Computed values

PBEsol ΔSCF on r2SCAN+rVV10 geometries gives a C atom (in CH4AlO; bonded to 3 H and Al) of the adsorbed product of the step O-AlMe2* + H2O → O-AlMe(OH)* + CH4 (earlier: AlMe3 monomer binds at O-H and loses Me as CH4) on amorphous HfO2 with 6.7 OH per nm² (coverage 0.84 per nm²) (remark: its lab check passed, but had no case like this; one small patch, and a learned potential made the glass; the product may have lower forms) a core-level C 1s binding energy (from the vacuum level of the adsorbate-free surface, calibrated to one measured line) of 288.22 eV. DFT-PBEsol predicts that (0001) cleavage with Bi replacing Co atoms at the fracture plane in hexagonal cobalt metal (Co) (space group P6₃/mmc) (Bi coverage 4.78 atoms nm⁻² or 1 per 4 primitive 1×1 cells, no net cell charge, cleavage through a 1.98 Å interlayer gap) has a rigid separation energy (at a rigid opening of 2.2 Å) of 3.391 J/m² and a rigid separation energy (rigidly separated, far apart) of 3.627 J/m². hybrid DFT (HSE06) predicts that lithium incorporated on the gallium sublattice in β-gallia (charge -1, spin 1/2, on the Ga site with 4 O at a mean 1.84 Å, about Cs symmetry, nucleus: Li with 4 O at 1.83 to 2.03 Å, part of the defect, 2.03 Å from the atom with the most spin) has a principal ⁷Li hyperfine value (smallest in size) of 3.32 MHz, a principal ⁷Li hyperfine value (middle in size) of -5.49 MHz and a principal ⁷Li hyperfine value (largest in size) of -5.68 MHz. DFT-PBEsol gives a single Fe adatom at a close-packed step on the Rh(100) surface (remark: the same calculation in r2SCAN+rVV10 missed its lab check on barriers) a hopping barrier on the upper terrace of 0.938 eV, a hopping barrier along the step's foot of 0.730 eV, a barrier for descending the step by a hop, from its upper edge of 1.307 eV, a Ehrlich-Schwoebel barrier by a hop (descent saddle less terrace saddle) of 0.500 eV, a barrier for descending the step by exchange, from its upper edge of 1.072 eV and a Ehrlich-Schwoebel barrier by exchange (descent saddle less terrace saddle) of 0.266 eV. TASK predicts that interstitial H atom in the vicinity of the a-La₂O₃/a-SiO₂ interface (4.0 Å from interface 1 in a-La₂O₃, bonded to 1 O for q = +2 and to 2 La for q = -1) (remark: one site in one model; a metastable level in HSE06; the H stays a proton, with its electrons on the stack's own atoms; a charge may be bound only by the small cell; its depth differs with its charge; the same calculation in HSE06 missed its lab check) has a transition level above valence band of amorphous La2O3 (0/-1) of 1.46 eV. HSE06 on r2SCAN geometries predicts that an O atom (bonded to 1 In and 2 Zn; to 1 In and 3 Zn without the defect; 3.01 Å from the defect) at an O vacancy holding one H (charge +1; as H on metal; the missing O was bonded to 1 In and 3 Zn; nearest metals In at 1.8 Å, Zn at 2.1 Å, Zn at 2.2 Å, Zn at 2.2 Å and In at 3.3 Å) in amorphous In-Zn mixed oxide with a molar In-to-Zn ratio of 1:3 (remark: such values missed their lab check; a learned potential made the glass) has a quadrupole coupling C_Q of ¹⁷O of 4.55 MHz. DFT-PBEsol predicts that the band of the Si-O stretch of OH bonded to Si (mixed with the motion of the slab's own bonds; 4 modes per cell) at the reacting site before the step O-H* + SiMe3(OMe) → O-SiMe2(OMe)* + CH4 on a-SiO₂ surface at a coverage of 4.1 OH/nm² (supercell cross-section 1.5 nm²) (remark: not checked against measurements; one small patch, and a learned potential made the glass) has an infrared intensity (per cell, field normal to the surface) of 200 km/mol. DD-RSH-CAM predicts that erbium incorporated on the silicon sublattice in tetragonal hafnium orthosilicate (HfSiO₄) (space group I4₁/amd) (remark: the carriers may be the host's own; a charge may not be stable; this method missed its lab check; 4f levels left out) has a transition level above valence band (+3/+2) of 1.26 eV and a transition level below conduction band (+3/+2) of 7.63 eV. HSE06 ΔSCF predicts that an In atom (bonded to 3 O at 2.30 to 2.34 Å; 2.8 Å from the defect's centre; 0.1 Å into the amorphous InGaZnO4 from the interface) at an O vacancy (charge 0; 1.9 Å into the amorphous HfO2 from the interface) in a stack of a-HfO₂ on a-InGaZnO₄ (remark: atoms' shifts narrowly missed their lab check; one small model of the interface; includes a wider rearrangement of the stack; atoms move off their sites; the carrier is trapped on other atoms nearby) has a core-level In 3d binding-energy shift (relative to the mean line inside the amorphous InGaZnO4 without the defect) of -0.97 eV. r2SCAN ΔSCF gives an O atom (of a hydroxyl; neighbours In at 2.17 Å (which has 5 O), Zn at 2.25 Å (5 O), In at 2.37 Å (5 O); H at 0.973 Å; 0.97 Å from the defect) at an O vacancy holding two H (charge +2; as one H on metal and a hydroxyl; the missing O was bonded to 1 In and 2 Zn; nearest metals Zn at 1.9 Å, Zn at 2.0 Å, In at 2.2 Å, Zn at 2.7 Å and Zn at 3.1 Å) in amorphous mixed oxide of indium, gallium and zinc in the atomic proportions 5:1:6 (remark: a learned potential made the glass; without the cell's charged background, about 0.2 eV higher per unit of positive charge) a core-level O 1s binding-energy shift (relative to its element's mean in the defect-free film) of 1.31 eV. harmonic transition-state theory on RPBE//rev-vdW-DF2 gives the reaction Ti(CH3)2Cp2* → Ti(CH2)(CH3)Cp2* + H* on Si-terminated C54-TiSi2(111) precovered with 8.8 Si per nm² (1.82 nm² cell) (remark: a pose with a barely broken bond is lower; an adsorbed state may be short-lived; the search may have missed a lower arrangement of the layer; only an estimate, as no saddle converged; may be too fast, as any rise to the separated fragments isn't counted; the reactant is unbound in this method, so this means little) a log10 of the forward rate constant in s⁻¹ (200 °C) of 4.5, a log10 of the forward rate constant in s⁻¹ (300 °C) of 5.7 and a log10 of the forward rate constant in s⁻¹ (400 °C) of 6.6. RPBE ΔSCF on r2SCAN+rVV10 geometries predicts that an O atom (bonded to C, and to 2 Ir of the surface) of intact adsorbed HCHO on Ir(111) slab with a p(2×2) array of O adatoms in threefold fcc positions (¼ monolayer) (adsorbed at an areal density of 0.98/nm²) (remark: at best metastable, as a reacted form is lower) has a core-level O 1s binding energy (from the Fermi level, calibrated to one measured line) of 530.58 eV. transition-state theory on rev-vdW-DF2//r2SCAN+rVV10 gives the etch step (*Ge)GeHF2 + HF(g) + H2O(g) → *GeH + GeHF3(g) + H2O(g) (HF breaking the last Ge-Ge back bond, with H2O as the proton's relay) on slab of Ge(111) whose top-layer atoms are each capped with one H (supercell cross-section 1.25 nm²) (remark: r2SCAN+rVV10 missed its lab check on barriers; a lower path may exist) a log10 of the rate constant of crossing the barrier in s⁻¹ (from the adsorbed state, 25 °C) of -13.4, a log10 of the rate constant of crossing the barrier in s⁻¹ (from the adsorbed state, 250 °C) of -2.6 and a log10 of the rate constant of crossing the barrier in s⁻¹ (from the adsorbed state, 600 °C) of 3.2. r2SCAN+rVV10 gives a parallel bilayer of MgCl2 on PtS2 in AbC CaB stacking (sites lettered from the bottom, anions in capitals, strained to a common lattice) (remark: not checked against measurements) an energy relative to AbC AbC stacking of 55.37 meV per unit cell, an interlayer spacing between the facing atomic planes of 3.726 Å and an electrostatic potential step (vacuum above minus below) of 59.8 mV. DFT (r2SCAN) predicts that an O atom (bonded to 1 In and 2 Ga; 2.65 Å from the defect) at interstitial H (charge -1; as a hydroxyl; nearest metals In at 2.6 Å, Ga at 2.6 Å, In at 2.7 Å, Ga at 2.8 Å and In at 2.8 Å) in amorphous mixed oxide of indium, gallium and zinc in the atomic proportions 2:3:1 (remark: not checked against measurements; a learned potential made the glass; metals trap two of the electrons, and in HSE06 such forms are almost never as stable as charge +1; includes a lasting rearrangement of the glass; without the cell's charged background, about 0.2 eV higher per unit of positive charge; with the core hole its sign may differ) has an initial-state O 1s binding-energy shift (relative to its element's mean in the defect-free film) of 0.02 eV and an initial-state O 1s binding-energy shift (relative to the same atom without the defect) of -0.29 eV. DFT (r2SCAN) gives a boron interstitial defect in orthorhombic dinickel silicide (Ni₂Si) (space group Pnma) (most stable position, B coordination: 5 Ni + 3 Si) a Bader charge of B of -0.61 e and a Bader volume of B of 7.4 Å³. r2SCAN+rVV10 predicts that the etch step HBr(g) → Br (on 1 Ti) + H (on 1 O), with the surface's Ti-O parted (HBr splitting its H-Br bond, starting over Ti and O) on bare anatase TiO₂ (001) slab (1.28 nm^2 surface supercell) (remark: not checked against measurements; the surface is metastable, as it has a lower form) has a reaction energy (from the separated reactants to the product) of -2.28 eV. RPBE gives a single Ni adatom on 1.5% biaxially tensile-strained W(110) (remark: the same calculation in r2SCAN+rVV10 missed its lab check on metal adatoms) an adsorption energy from the free atom (negative if bound) of -4.369 eV. r2SCAN on HSE06 geometries gives the calcium–zinc complex (Ca_Al–Zn_Al) in 2H-aluminium nitride (charge +1, spin 3/2, about Cs symmetry, nucleus: Al with 4 N at 1.86 to 1.89 Å, 3.97 Å from the atom with the most spin, mean of 2 alike) (remark: a state with opposed spins is lower; the ground state is unsure; the isotropic part lacks core polarization) an isotropic ²⁷Al hyperfine coupling a of -8.25 MHz and an axial ²⁷Al hyperfine coupling b (A∥ = a + 2b) of 0.23 MHz. DFT (r2SCAN) predicts that an O atom (bonded to 2 Ga and 1 Zn; 3.31 Å from the defect) at interstitial H (charge +1; as a hydroxyl; nearest metals Ga at 2.5 Å, Zn at 2.6 Å, Zn at 2.7 Å, Ga at 2.8 Å and Zn at 3.0 Å) in amorphous Ga-Zn mixed oxide with a molar Ga-to-Zn ratio of 1:2 (remark: not checked against measurements; a learned potential made the glass; includes a lasting rearrangement of the glass; without the cell's charged background, about 0.2 eV higher per unit of positive charge; with the core hole its sign may differ) has an initial-state O 1s binding-energy shift (relative to its element's mean in the defect-free film) of 0.12 eV and an initial-state O 1s binding-energy shift (relative to the same atom without the defect) of -0.02 eV. DFT (r2SCAN) predicts that the magnesium–hydrogen complex (Mg_C–Hᵢ) in cubic diamond (carbon) (charge 0, Cs symmetry, local vibrational mode: the highest of 2, mainly a stretch of C-H) (remark: may depend on the cell's size and k-points) has a share of the mode's kinetic energy (on the defect's H) of 0.95, a share of the mode's kinetic energy (on a C 1.04 Å from the defect's H) of 0.05 and an angle of the motion from a ⟨111⟩ direction (for the defect's H) of 6 degrees. optB86b-vdW on r2SCAN geometries predicts that gallium incorporated on the nitrogen sublattice in hexagonal tantalum mononitride (TaN) (space group P-6m2) (remark: not checked against measurements; may not be converged with the cell's size) has a solution energy (against bulk Ga and N2) of 8.41 eV. r2SCAN+rVV10 predicts that Ruddlesden-Popper Sr5Ti4O13 with 1 Ca for Sr in 2 formula units (stress-free, space group P1) (remark: not checked against measurements) has an effective coordination number of Ca of 7.2, a largest displacement of Ca from its ideal site of 0.17 Å, a mean bond length of Ti of 1.950 Å, a shortest bond of Ti of 1.902 Å, an effective coordination number of Ti of 6 and a largest displacement of Ti from its ideal site of 0.10 Å. HISS predicts that carbon incorporated on the oxygen sublattice in wurtzite zinc(II) oxide (spin state with total moment 0 μB for defect charge +6 and 1 μB for defect charge +5, metastable form of the defect at charge +6) (remark: one charge is never the lowest (negative U); an unsure charge correction) has a mass-weighted displacement ΔQ between the charge states (+6/+5) of 10.70 amu^½ Å and a largest displacement of an atom between the charge states (+6/+5) of 0.88 Å.